1. TiPBr in Pmmn, Nb substituting for Ti, 1 in 8: PBE+D3(BJ) (remark: doubtful: the average over energy may be far from the value at the Fermi level itself, and can even change the other way) density of states within about 0.4 eV of the Fermi level 0.285 states/eV per atom
2. Al3PAs2 in Imm2, orthorhombic, neutral interstitial P (P_i), supercell size: 54 atoms, reference: pure elements: DFT (LDA) (remark: doubtful: it includes the strain energy of another functional's geometry) formation energy 3.01 eV
3. Ba2MnO3 in C2/c: PET-OMat-S (machine-learned potential) (remark: not the ground state; without LO-TO splitting) highest zone-center phonon frequency 557 cm⁻¹
4. YSc2N3 in Immm, (001) surface, 19.5 Å film: DFT (PBEsol) mean distance to the nearest neighbour 2.206 Å, distance between the film's outermost nuclei 17.83 Å, shortest distance between two atoms 2.122 Å
5. WC-type NbN: DFT (PBE) (remark: doubtful: it includes the strain energy of another functional's geometry) formation energy -1.16 eV per atom [expt.: NbN (phase not stated): formation enthalpy = -56.2 kcal/mol (298 K)]
6. Ba2Sb in I4/mmm, (100) surface, 5.3 Å film: DFT (LDA) (remark: doubtful: it includes the strain energy of another functional's geometry) surface energy 0.59 J/m²
7. Cd3ZnTe2Se2 in Cmm2, orthorhombic: Stillinger-Weber (force field) transverse speed of sound in a polycrystal 2.086 km/s, elastic Debye temperature 224.6 K
8. Ni2SiO4 spinel, neutral Si-on-Ni antisite defect (Si_Ni), supercell size: 28 atoms, reference: pure elements: DFT (PBE) (remark: doubtful) formation energy -1.08 eV